DFT results

r2SCAN+rVV10 run on TiRhAs (No. 62), Ti-site Sc, 1 of 8 replaced finished: electronic density of states near the Fermi level (within about 0.4 eV) = 0.461 states/eV per atom